Simulation summary

W2TeO9 (Imma) (Imma order with 67% unlike pairs) was studied in r2SCAN (remark: doubtful), where its reciprocal of the direction-averaged inverse hole effective mass equals 1.788 m0.
SiO2 (P1) (+1% biaxial strain in the (001) plane) was studied in LDA, where its reciprocal of the direction-averaged inverse hole effective mass equals 4.583 m0.
Within vdW-DF-cx, InGaS2 (R3m) is found to have a reciprocal of the direction-averaged inverse hole effective mass of 0.283 m0, an isotropic shear modulus μ (Hill approximation) of 19.30 GPa, an E_VRH of 48.27 GPa, a C11 of 87.46 GPa and a C12 of 26.44 GPa.
Within LDA, LaAlO3 (Imma) (-3% biaxial strain in the (001) plane, other dimensions held) is found to have a reciprocal of the direction-averaged inverse hole effective mass of 0.951 m0.
Within SCAN, a sheet of HSnPO3 is found to have a reciprocal of the direction-averaged inverse hole effective mass of 1.761 m0.
RbCSeF3 (P21/c) was studied in PBE+D3(BJ) (remark: doubtful), where its reciprocal of the direction-averaged inverse hole effective mass equals 4.829 m0.
Cs2CdSeSO6 (No. 160) (at a pressure of 3 GPa) was studied in r2SCAN (remark: doubtful), where its reciprocal of the direction-averaged inverse hole effective mass equals 2.561 m0.
wurtzite AlN (P63mc) was studied in PBE, where its reciprocal of the direction-averaged inverse hole effective mass equals 0.658 m0.
Within PBE+D3(BJ), MgZn6O7 (No. 44) (under biaxial strain of +3% in the (001) plane, other dimensions fixed) is found to have a reciprocal of the direction-averaged inverse hole effective mass of 0.528 m0, a total energy per atom referenced to zero strain of 17.10 meV per atom and an average in-plane stress (tensile positive) of 7.036 GPa.
Within LDA, InGaO3 (Cm) (+3% uniaxial strain along [001]) (remark: doubtful) is found to have a reciprocal of the direction-averaged inverse hole effective mass of 1.931 m0.
InB3N3P (No. 25) was studied in revPBE+D3(BJ) (remark: doubtful: the gap is so narrow that the bands may be inverted), where its reciprocal of the direction-averaged inverse hole effective mass equals 0.558 m0.
Within LDA, MgGeO2 (No. 99) (remark: doubtful) is found to have a reciprocal of the direction-averaged inverse hole effective mass of 2.104 m0.
Mg3Zn2O5 (C2/m) was studied in PBE (remark: doubtful), where its reciprocal of the direction-averaged inverse hole effective mass equals 0.972 m0.
Within PW91, TaSbO5 (Pm) is found to have a reciprocal of the direction-averaged inverse hole effective mass of 2.041 m0.
InGa7Se8 (No. 156) (sheared by +1.2% between the [1-100] and [0001] axes) was studied in RPBE+D3, where its reciprocal of the direction-averaged inverse hole effective mass equals 0.277 m0.
Within PBE, Li2TaAsO6 (No. 83) (remark: doubtful) is found to have a reciprocal of the direction-averaged inverse hole effective mass of 1.855 m0.
Sr2ZrSnO6 (No. 87) was studied in PBE (remark: doubtful), where its reciprocal of the direction-averaged inverse hole effective mass equals 2.485 m0.
Within r²SCAN+rVV10, MgSn2ZnO4 (No. 44) (at a pressure of 3 GPa) (remark: doubtful) is found to have a reciprocal of the direction-averaged inverse hole effective mass of 0.332 m0.
hafnium germanate (HfGeO4) (No. 119) was studied in r²SCAN+rVV10, where its reciprocal of the direction-averaged inverse hole effective mass equals 3.810 m0.
Within LDA, HfSSe (No. 160) (+2% axial strain along [1-100] at fixed cross-section) (remark: doubtful: the gap is so narrow that the bands may be inverted) is found to have a reciprocal of the direction-averaged inverse hole effective mass of 0.324 m0.
Ge5SiN8 (No. 82) was studied in LDA (remark: doubtful), where its reciprocal of the direction-averaged inverse hole effective mass equals 1.440 m0.
BaSr2Zr3O9 (No. 164) was studied in LDA+U (remark: doubtful), where its reciprocal of the direction-averaged inverse hole effective mass equals 1.206 m0.
Hf4Pt3NiGe4 (No. 160) was studied in PBEsol, where its reciprocal of the direction-averaged inverse hole effective mass equals 0.414 m0.
SnGe2SiO8 (No. 143) (at a pressure of 15 GPa) was studied in PBEsol, where its reciprocal of the direction-averaged inverse hole effective mass equals 1.391 m0.